{"compound": "Cd2MgHgS2Te2", "space_group": "Cm", "method": "DFT-r2SCAN", "electron effective mass m* [m₀]": 0.13}
{"compound": "2H epsilon-gallium(II) selenide", "system": "2D sheet, 1 layer", "method": "PBE+D3", "electron effective mass m* [m₀]": 0.16}
{"compound": "Ag4SO", "space_group": "P-43m", "method": "DFT-r2SCAN", "electron effective mass m* [m₀]": 0.39}
{"compound": "PbCs2GeBr6", "space_group": "I4/m", "method": "DFT-PBE", "electron effective mass m* [m₀]": 0.20}
{"compound": "In4Ga2Se5S", "space_group": "Cm", "system": "sheet, 2 layers", "method": "DFT (LDA)", "electron effective mass m* [m₀]": 0.15}
{"compound": "Zn2Mg2CdTe5", "space_group": "Pm", "method": "DFT-PBEsol", "electron effective mass m* [m₀]": 0.11}
{"compound": "Ga3PAsSb", "space_group": "Cm", "method": "DFT-PBEsol", "electron effective mass m* [m₀]": 0.04}
{"compound": "AlIn3P2O10", "space_group": "P1", "method": "revPBE+D3(BJ)", "remark": "doubtful", "electron effective mass m* [m₀]": 1.10}
{"compound": "Hf2GeSi3N8", "space_group": "Pm", "method": "GLLB-SC", "electron effective mass m* [m₀]": 0.52}
{"compound": "Al3GaB2AsP5", "space_group": "Cm", "method": "WC", "electron effective mass m* [m₀]": 0.31}
{"compound": "SnZr2HfO8", "space_group": "P-1", "method": "DFT-PBEsol", "electron effective mass m* [m₀]": 0.55}
{"compound": "tetragonal perovskite strontium hafnium oxide", "method": "rSCAN", "electron effective mass m* [m₀]": 0.62}
{"compound": "Cd2KCsCl6", "space_group": "Fm-3m", "method": "DFT-PBE", "electron effective mass m* [m₀]": 0.25}
{"compound": "In2Cu3ScO6", "space_group": "C2/m", "method": "DFT-PBEsol", "electron effective mass m* [m₀]": 0.63}
{"compound": "Ag2Mg4Ga2Se3S5", "space_group": "P1", "method": "DFT-r2SCAN", "electron effective mass m* [m₀]": 0.22}
{"compound": "SrLi4N2", "space_group": "I4_1/amd", "method": "SCAN", "electron effective mass m* [m₀]": 0.30}